Simulation summary

r2SCAN+rVV10 run on KAc2Te3 (P63/mmc) finished: modulus of rigidity = 17 GPa, Young modulus = 43 GPa